DFT results

Hf0.5Zr0.5O2 (Pca2₁) doped with Sn at 6.25% of the cation sublattice, biaxially strained (-2%) (001) film, one Hf15Zr15Sn2O64 special quasi-random supercell, monodomain state, direction 1 the long axis and direction 3 the polar axis, with P measured from fluorite
functional: DFT-PBEsol
remark: not checked against measurements
clamped-film piezoelectric coefficient d33,f along the film normal: -2.34 pm/V

w-GaN:Sc with Sc at 16.7% of cation sites, (0001) film, εxx = εyy = -1%, single SQS cell (Ga40Sc8N48), single ferroelectric domain
functional: DFT-r2SCAN
remark: the same calculation in r2SCAN+rVV10 missed its lab check
clamped-film piezoelectric coefficient d33,f along the film normal: 2.77 pm/V

polar Pca2₁ phase of Hf0.5Zr0.5O2 with 3.12 cat.% Sr and compensating vacancies on 1.56% of O sites, biaxially strained (+2%) (001) film, one Zr16Hf15SrO63 special quasi-random supercell, monodomain state, direction 1 the long axis and direction 3 the polar axis, with P measured from fluorite
functional: r2SCAN+rVV10
remark: not checked against measurements
clamped-film piezoelectric coefficient d33,f along the film normal: -6.19 pm/V

Mg-Ta co-doped wurtzite AlN with 25% Mg and 12.5% Ta on the cation sites, (0001) film, εxx = εyy = +1%, single SQS cell (Al30Mg12Ta6N48), single ferroelectric domain
functional: DFT-r2SCAN
remark: the same calculation in r2SCAN+rVV10 missed its lab check
clamped-film piezoelectric coefficient d33,f along the film normal: 11.07 pm/V